Calculated properties

DD-PBE0 on HSE06 geometries run on MgO [Fm-3m], Ga on Mg's site next to Li on Mg's site, charge -1, spin 1/2, about C2v symmetry, nucleus: Mg with 6 O at 2.05 to 2.11 Å, 4.23 Å from the atom with the most spin, mean of 2 alike (remark: this charge is never the stable one; the isotropic part lacks core polarization) finished: ²⁵Mg isotropic hyperfine coupling constant = -6.32 MHz, b(²⁵Mg) = (A∥ − a)/2 = -0.33 MHz
rev-vdW-DF2 on r²SCAN+rVV10 geometries run on SiOCN glass (H atomic fraction 11%, model stoichiometry Si40O40N18C10H14), reaction Si-C + HCl → Si-Cl + H-C of one molecule with one Si-C bond, at one 1.88 Å bond picked as typical, with the attacked Si bonded to 2 O and 2 C, and the leaving C to 2 H and 2 Si at angles of 106°, 107° and 120° to the bond (remark: not checked against measurements; the glass is a bond-switching model) finished: energy of the pre-reaction complex relative to the gas-phase molecule and the bare glass = -0.43 eV
rev-vdW-DF2 run on the reaction WO2Cl2* + AlH2* → AlH2Cl* + WO2Cl* on W(110) (remark: this method puts whole depositions too far uphill; a pose with a barely broken bond is lower) finished: ΔrE for separately adsorbed species = -0.69 eV
r²SCAN on HSE06 geometries run on monoclinic ZrO2, complex of a Mg dopant on a Zr site and an O-site vacancy (Mg_{Zr}–V_{O}), charge +1, spin 1/2, on the O site with 3 Zr at a mean 2.09 Å, about C1 symmetry, nucleus: Zr with 7 O at 2.05 to 2.31 Å, 2.31 Å from the atom with the most spin (remark: this charge is never the stable one) finished: ⁹¹Zr quadrupole coupling constant CQ = -31.2 MHz, Voronoi spin population of the atom = -0.011 electrons
r²SCAN+rVV10 run on ZrSiO4 in non-crystalline form, reaction Si-O + NH3 → Si-NH2 + H-O of one molecule with one Si-O bond, at one 1.64 Å bond picked as typical, with the attacked Si bonded to 4 O, and the leaving O to 1 Si and 2 Zr at angles of 113° and 132° to the bond (remark: barely checked against measurements; a learned potential made the glass; other bonds change too; probably about 0.2 eV too low, to judge by coupled cluster on molecules; the search is unsure in glasses with a metal; includes the molecule's move from another atom, where it may react more easily) finished: activation energy relative to the molecule's lowest-energy state next to the bond = 3.23 eV
HSE06 ΔSCF run on amorphous ZrO2 film on amorphous Al2O3, Zr atom (bonded to 5 O at 2.03 to 2.14 Å; 2.1 Å from the defect's centre; 0.9 Å into the amorphous ZrO2 from the interface) at an O vacancy (charge 0; 1.9 Å into the amorphous ZrO2 from the interface) in a stack (remark: atoms' shifts narrowly missed their lab check; one small model of the interface) finished: Zr 3d chemical shift relative to the same atom in the absence of the defect = -1.24 eV
ωB97M-V//r²SCAN+rVV10 run on a-Ta2O5 surface, OH coverage 4.7 nm⁻², reaction O-H* + O-Ta(NtBu)(NEt2)2* → (O)2Ta(NtBu)(NEt2)* + HNEt2 (later ligand exchange; following O-H* + Ta(NtBu)(NEt2)3 → O-Ta(NtBu)(NEt2)2* + HNEt2; the grafted Ta is bonded to one O of the surface), 1.27 nm² cell (remark: r2SCAN+rVV10 missed its lab check on barriers; may be largely strain; one patch of a glass that a learned potential made; other bonds change too; the starting surface has a lower form) finished: ΔE‡ = 0.68 eV, activation energy of the reverse reaction starting from the adsorbed products = 1.03 eV, overall reaction barrier, maximum energy rise from any state to a subsequent state, including product desorption = 0.73 eV
PBEsol on rescaled r²SCAN geometries run on WSi2 [I4/mmm], free-standing 1.14 nm thick (110) film, 5 atomic layers, with 5.6 Cl atoms/nm² adsorbed in an ordered layer on the top face, 300 K, current along [1-1-1] (remark: not checked against measurements) finished: conductance per unit width in the ballistic limit (Fermi energy shifted by -0.2 eV) = 6.19 G₀/nm, conductance per unit width in the ballistic limit (Fermi energy shifted by -0.1 eV) = 7.05 G₀/nm, conductance per unit width in the ballistic limit (Fermi energy shifted by +0.1 eV) = 6.21 G₀/nm, conductance per unit width in the ballistic limit (Fermi energy shifted by +0.2 eV) = 5.63 G₀/nm